Compound, Space group, System, Method, DOS within ~0.4 eV of EF [states/eV per atom]
Ni3Ta2, "P4/nmm, no. 129", "vanadium replacing Ta (10-fold site), 1/16 substitution", DFT (PBEsol), 0.546
hcp Al, -, "Zn_Al center, 1/48 substitution", r2SCAN+SOC, 0.393
BaFeRhAs2, I-4m2, "neutral Fe vacancy, 25-atom cell", r2SCAN+rVV10, 0.544
AgCuPd3Sr, "P6_3/mmc, no. 194", -, revTPSS, 0.451